At the LAK on r2SCAN geometries level, a Ga atom (neighbours O at 1.90, 2.00, 2.03, 2.09 and 2.17 Å; H at 1.72 Å; nearest metal In at 2.93 Å; 1.72 Å from the defect) at interstitial H (charge -1; as H on metal; nearest metals Ga at 1.7 Å, Zn at 2.2 Å, In at 2.2 Å, Zn at 2.8 Å and In at 3.1 Å) in amorphous In-Ga-Zn oxide (In:Ga:Zn = 1:1:2) (remark: such values missed their lab check; a learned potential made the glass; usually not the lowest form at this charge; the sign means little, as η is near 1) shows a ⁷¹Ga C_Q of 22.4 MHz and an electric-field-gradient (EFG) asymmetry η of 0.96. According to PBEsol ΔSCF on r2SCAN+rVV10 geometries, a surface Ti atom (bonded to 5 N, and to O of the adsorbate; 0.1 Å below the adsorbate-free surface's top heavy atom; one of 3 alike) beside intact adsorbed Si(nPr)(OMe)3 on TiN(100) (clean surface) (surface coverage 0.56 nm⁻²) (remark: its lab check passed, but had no case like this) has a XPS chemical shift of Ti 2p3/2 from the substrate component of 0.13 eV. At the r2SCAN+rVV10 level, a surface Cu atom (bonded to 9 Cu, and to Cl of the adsorbate; level with the adsorbate-free surface's top heavy atom; one of 5 alike) beside the adsorbed product of the step WCl5 → WCl4* + Cl* on bare Cu(111) slab (surface coverage 1.14 nm⁻²) (remark: may be in another magnetic state; the product may have lower forms) shows a minimum bond distance r_min(Cu–Cu) of 2.44 angstrom, a maximum Cu–Cu bond length of 2.59 angstrom and a Cu–Cl(ads) bond length of 2.33 angstrom. At the r2SCAN molecular dynamics level, the recoil ejection of Br from the surface of initially clean asymmetric-dimer Ge(100)-p(2×2) with HBr added to a coverage of 3.1 × 10¹⁴ cm⁻² (single recoil event of 3.901 eV, outermost Br knocked outward at 0° to the surface normal, 1 Br-Ge bond to the substrate, 1.28 nm² supercell at 0 K) shows a local magnetic moment in the atomic spheres of the Br at 18.39 fs of 0.00 μB, a local magnetic moment in the atomic spheres of the Br at 38.19 fs of 0.00 μB, a local magnetic moment in the atomic spheres of the Br at 62.39 fs of 0.00 μB, a local magnetic moment in the atomic spheres of the Br at 93.19 fs of 0.33 μB and a local magnetic moment in the atomic spheres of the Br at 132.79 fs of 0.41 μB. According to r2SCAN meta-GGA, Cd on Ta's site in TaN (P-62m) (the lowest of the inequivalent sites) (remark: not checked against measurements; may not be converged with the cell's size) has a dissolution energy of Cd with elemental bulk Cd and Ta as reference states of 4.33 eV. According to r2SCAN meta-GGA, an In atom (bonded to 6 O; 2.13 Å from the defect) at an O vacancy (charge +2; the missing O was bonded to 1 In, 1 Ga and 1 Zn; nearest metals In at 2.1 Å, Ga at 2.4 Å, Zn at 2.7 Å, Ga at 3.6 Å and Ga at 3.7 Å) in amorphous phase of InGaZnO4 (3 K/ps quench) (remark: such values missed their lab check, which had only other elements; a learned potential made the glass; includes a lasting rearrangement of the glass) has a quadrupole coupling constant C_Q of ¹¹⁵In of 141 MHz and an electric-field-gradient (EFG) asymmetry η of 0.80. According to ωB97X-D3(BJ), the gas-phase addition Mo((CH3)3CN)2Cl2 + H2 → MoH((CH3)3CNH)((CH3)3CN)Cl2 has a length of the broken H–H bond at the product geometry of 3.00 angstrom, a residual Mayer bond order of the cleaved H-H bond in the product of 0.00, a Mo-H distance in the product (new bond) of 1.68 angstrom, a Mayer bond order between the newly bonded Mo and H atoms in the product of 0.89, a H-N distance in the product (new bond) of 1.01 angstrom and a Mayer bond order between the newly bonded H and N atoms in the product of 0.96. According to PBEsol ΔSCF on r2SCAN+rVV10 geometries, a Hf atom (bonded to 4 Cl, and to 2 S and Zn of the surface) of intact adsorbed HfCl4 on bare zinc-blende ZnS(110) (surface coverage 0.82 nm⁻²) (remark: not checked against measurements; less sure, as electrons probably drifted into a level that the hole pulls down; less sure for a transition metal in a compound) has a shift in Hf 4f7/2 core ionisation energy relative to hafnium attached to 4 Cl in HfCl4 gas of -1.56 eV. At the rev-vdW-DF2 level, SiH4/TaSi2(10-12) (Si-terminated, Si precoverage 11.8 nm⁻²) (1.53 nm² of surface per periodic cell) (remark: this method missed its lab check on clean surfaces; an adsorbed state may be short-lived; the clean surface was searched harder than the layer; it binds differently on the clean surface) shows an E_ads − E_ads(clean surface), positive if weaker of 0.49 eV. According to r2SCAN ΔSCF, a Sr–Sr defect pair (SrHf–SrHf) in ordered Hf0.5Zr0.5O2 (No. 7) (polar orthorhombic phase, Hf and Zr in alternate (001) planes, charge -2, atom: O with 1 O at 1.50 Å, 1 Zr at 2.11 Å, 2 Sr at 2.34 to 2.47 Å and 1 Hf at 2.81 Å, 2.3 Å from the defect) (remark: such values missed their lab check; less sure, as charge may have moved towards the hole) has an oxygen 1s core-electron binding energy minus its value at the same site in the defect-free lattice of 2.39 eV, an O 1s BE shift referenced to the mean over O sites in the pristine host of 2.17 eV and a final-state term of the O 1s CLS (referenced to the equivalent site in the defect-free bulk) of 0.01 eV. At the r2SCAN meta-GGA level, an O atom (bonded to 2 In and 2 Zn; 2.61 Å from the defect) at an O vacancy holding one H (charge +1; as H on metal; the missing O was bonded to 3 In and 1 Zn; nearest metals In at 2.0 Å, In at 2.1 Å, Zn at 2.5 Å, In at 2.6 Å and Zn at 3.2 Å) in amorphous In-Ga-Zn-O (In:Ga:Zn = 2:1:3) (remark: such values missed their lab check; a learned potential made the glass; the sign means little, as η is near 1) shows a nuclear quadrupole coupling constant C_Q of ¹⁷O of -2.96 MHz and an electric-field-gradient (EFG) asymmetry η of 0.97. According to HSE06 on r2SCAN geometries, an O atom (bonded to 1 In, 1 Ga and 1 Zn at 1.86 to 2.06 Å) in amorphous In-Ga-Zn-O (In:Ga:Zn = 2:3:1) (defect-free, melt-quenched sample 5) (remark: such values missed their lab check; a learned potential made the glass) has a nuclear quadrupole coupling constant C_Q of ¹⁷O of 4.84 MHz.